DFT results

At the r²SCAN + harmonic transition-state theory level, interstitial boron diffusion in molybdenum (#229) (in 1 bar B2H6 + 1 bar H2, dilute limit assumed, compound phases excluded) (remark: this method missed its lab check on diffusivities) shows a log₁₀[Φ/(atoms m⁻¹ s⁻¹)] at 100 °C of -11.7, a log₁₀[Φ/(atoms m⁻¹ s⁻¹)] at 400 °C of 5.9 and a log₁₀[Φ/(atoms m⁻¹ s⁻¹)] at 800 °C of 14.1.
At the transition-state theory on optB88-vdW//r²SCAN+rVV10 level, the reaction Ru(EtCp)2 → C14H17Ru* + H* (by C-H scission; Ru(EtCp)2 = bis(ethylcyclopentadienyl)ruthenium) at a full inhibitor layer of aniline (bound by aniline → C6H6N* + ½ H2; 3.4 per nm²), less one molecule per cell, on bare WC(0001), ending in W (surface cell area 0.88 nm², p = 10 Pa) (remark: not checked against measurements; with estimated vibrations) shows a log10(k_−1/s⁻¹) for the reverse step at 250 °C of 4.2 and a log10 of the reaction probability at 250 °C of 0.0.
At the LAK on r²SCAN geometries level, an H atom (neighbours Ga at 1.63 Å (which has 3 O), Zn at 1.88 Å (3 O); nearest O at 2.71 and 2.74 Å) at an O vacancy holding two H (charge 0; as two H on metals; the missing O was bonded to 2 Ga and 1 Zn; nearest metals Zn at 1.8 Å, Ga at 2.0 Å, Ga at 2.2 Å, In at 3.6 Å and Zn at 3.7 Å) in a-InGaZnO4 (cooling rate 270 K/ps) (remark: such values missed their lab check, which had only other elements; a learned potential made the glass; includes a lasting rearrangement of the glass) shows a nuclear quadrupole coupling constant C_Q of ²H of 0.071 MHz and an EFG tensor asymmetry of 0.32.
According to HSE06 + one-dimensional multiphonon theory, tellurium at the oxygen position (Te_O) in m-hafnium oxide (on O bonded to 4 Hf at 2.20 Å on average, magnetization 1 μB per cell at charge +5 and 0 μB per cell at charge +4, not the lowest-energy form at charge +5) (remark: it has rearranged away from the named sites; one charge is never the lowest (negative U); an unsure charge correction; the host also self-traps holes; the repulsion is overstated; such values missed their lab check badly, and real capture can be far faster) has a hole-capture cross section of the +4 charge state at 300 K, direct multiphonon process of 1.8e-24 cm², a hole-capture cross section of the +4 charge state at 450 K, direct multiphonon process of 3.2e-23 cm² and a direct multiphonon hole capture coefficient at 300 K for the defect in charge state +4 of 1.2e-17 cm³/s.
According to rev-vdW-DF2 on r²SCAN+rVV10 geometries, the reaction P=O + NH3 → P(NH2)-OH of one molecule with one P=O bond in BPSG dielectric containing three boron and two phosphorus atoms per 14 silicon atoms (represented by Si28B6P4O75) (at a representative 1.45 Å P=O bond, attack at the P of the PO₄ unit with bonds of 1.45, 1.56, 1.56 and 1.58 Å, double-bond O linked to 1 P) (remark: barely checked against measurements; the glass is a bond-switching model; probably about 0.2 eV too low, to judge by coupled cluster on molecules) has an energy of the activated complex relative to the free gas and the bare glass of 1.45 eV.
According to ωB97M-V//ωB97X-D3(BJ), the gas-phase dissociation GaHMe → GaMe + H (remark: not checked against measurements) has a bond strength (BDE, 0 K) of 1.55 eV.
According to DFT (LDA), wurtzite AlN doped with 16.7% Y on the cation sites ((0001)-oriented film at -3% biaxial strain, single Al40Y8N48 special quasirandom structure) (remark: the same calculation in r2SCAN+rVV10 missed its lab check) has an electronic dielectric constant in the basal plane of 5.07 and a high-frequency dielectric constant parallel to the c axis of 5.26.
According to rev-vdW-DF2//r²SCAN+rVV10, MoCl5 adsorbed on a full inhibitor layer of dichlorodimethylsilane (bound by SiMe2Cl2 + H* → SiC2H6Cl* + HCl; 3.6 per nm²) on amorphous Al2O3 with 7.2 OH/nm² (slab cell with a surface area of 1.11 nm²) (remark: not checked against measurements; one patch of a glass that a learned potential made; the slab has a lower form) has an adsorption energy of the intact molecule, negative when bound of -0.47 eV.
At the DFT-r2SCAN level, an O vacancy (charge +1; the missing O was bonded to 1 Ga and 2 Zn; nearest metals Ga at 1.7 Å, Zn at 1.9 Å, Zn at 2.0 Å, Ga at 3.1 Å and Zn at 3.2 Å) in a-GaZnO (Ga:Zn = 1:5) (remark: not checked against measurements; a learned potential made the glass; this form is never the stable one in HSE06) shows a square root of the second central moment of the full EPR spectrum due to In, Ga and H hyperfine interactions of 54.8 mT, an RMS field spread σ_B of the whole In, Ga and H EPR hyperfine pattern about its center of gravity (largest single-nucleus contribution excluded) of 0.4 mT and a spin participation number divided by the number of atoms in the cell (N ≈ 150) of 0.061.
At the HSE06-D3(BJ)//r²SCAN+rVV10 level, the reaction Si-H* + InMe3 → Si-InMe2* + CH4 (ligand exchange on a hydrogen-ended surface) on Si(100)-2×1 with both atoms of every dimer capped by a single H (lateral cell area of 1.18 nm²) (remark: not checked against measurements) shows an adsorption energy before reaction, E(adsorbed) − E(separated) of -0.60 eV, a ΔE_rxn from the separated reactants to the separated products of -1.39 eV, a reaction energy ΔE, separated reactants → adsorbed products (before desorption) of -1.58 eV and an E_des (product) of 0.19 eV.
At the DFT-r2SCAN level, a Zn atom (bonded to 4 O; 3.37 Å from the defect) at an O vacancy (charge +2; the missing O was bonded to 1 Ga and 3 Zn; nearest metals Zn at 2.2 Å, Zn at 2.4 Å, Ga at 2.4 Å, Zn at 2.6 Å and Ga at 3.1 Å) in amorphous oxide with a metal composition of In:Ga:Zn = 1:1:4 (remark: not checked against measurements; a learned potential made the glass; without the cell's charged background, about 0.2 eV higher per unit of positive charge; with the core hole its sign may differ) shows a Zn 1s BE shift (initial state only) vs. mean Zn BE of the defect-free film of 0.08 eV and an initial-state zinc 1s core-electron binding energy minus that of the same atom without the defect of 0.01 eV.
According to PBEsol on HSE06 geometries, the model's 40 P atoms bonded to four In in the InP in a stack of fully strained In0.5Ga0.5As epilayer on InP(001) (remark: atoms' shifts narrowly missed their lab check; one small model of the interface; the alloy is an ordered stand-in) has an average initial-state binding-energy shift ΔE_B of the P 2p level from its mean in the interior of the InP of 0.00 eV, a lowest value of the initial-state P 2p core-level shift (CLS) with the mean line inside the InP set to zero of 0.00 eV and a max. initial-state P 2p CLS (vs. InP-interior average) of 0.01 eV.